Formula, Space group, Case, Method, Remark, Result
Ca2GaNRh, "P4/mmm, #123", -, PBEsol, -, frequency of the lowest Γ-point optical mode (negative values denote imaginary frequencies) 15.83 1/cm
NaLiTeO4, I-4, "+2.4% uniaxial strain along [110], other dimensions held", PET-OMAD-S (machine-learned potential), without LO-TO splitting, highest optical phonon frequency at Γ 770 1/cm
Ca2LaO6Ta, "R-3, #148", under biaxial strain of +1.6% in the (0001) plane, PBE0, -, calculated E_gap 5.82 eV
HfZr2N, C2, +1% uniaxial strain along [100], r2SCAN, -, longest Hf–neighbour distance in the first coordination sphere 2.247 Å; mean strain normal to the load axis -0.294 %
KGeO6I, P312, -, MACE-MPA-0 (machine-learned potential), -, K0 49 GPa
Ga2PSb, "Cm, #8", -, HSE06, -, calculated E_gap 0.57 eV
ScAl2N3, Cmc21, -, LDA, doubtful: it includes the strain energy of another functional's geometry, formation enthalpy -1.98 eV per atom
AlAsGaSb, "R3m, #160", -, PBEsol0, -, calculated minimum direct band gap 1.116 eV
Cu2O3Pb, "Cmmm, #65", in the unit cell of BaCu2O3, r2SCAN-L, -, density of states within about 0.2 eV of the Fermi energy 0.345 states/eV per atom
BGa3N2P2, "P3m1, #156", -, PBEsol, -, density of states within about 0.2 eV of the Fermi energy 0.059 states/eV per atom; polycrystalline shear modulus in the Voigt-Reuss-Hill approximation 75.32 GPa; aggregate Young's modulus Y (VRH) 190.6 GPa; elastic stiffness c11 235.2 GPa; elastic stiffness c12 83.96 GPa; elastic stiffness c13 64.69 GPa
AlAs3B3Sb, "Pm, #6", -, AM05, -, cell volume per atom 16.8 Å3/atom
C3Ge4Sn5, "Cm, #8", -, r2SCAN, -, frequency of the lowest Γ-point optical mode (negative values denote imaginary frequencies) 28.42 1/cm